Simulation summary

| formula | space group | case | theory | softest optical mode frequency at q = 0 (negative if unstable) [cm^-1] |
|---|---|---|---|---|
| WNb$_2$HfC$_3$ | R3m | - | PET-OMat-S (machine-learned potential) | 74.70 |
| Pt3Ir2PdNi6 | Pmm2 | - | PET-OMat-S (machine-learned potential) | 71.21 |
| Ba2AgB2O6 | C2/m | - | SevenNet-l3i5 (machine-learned potential) | 80.57 |
| AlSe | - | sheet, -2% biaxial strain in its plane | PBEsol | 56.04 |
| AuNa$_2$K$_3$O$_2$Te | P$\bar{4}$m2 | - | SevenNet-0 (machine-learned potential) | 39.31 |
| HfCu2Zn | P4/mmm | - | MACE-MPA-0 (machine-learned potential) | 81.46 |
| AuInSc$_2$Se$_4$ | P2/m | - | PET-MAD-S 1.6 (machine-learned potential) | -34.79 |
| Ru$_2$WTiSi$_4$ | P2/m | - | PET-OMat-S (machine-learned potential) | 56.89 |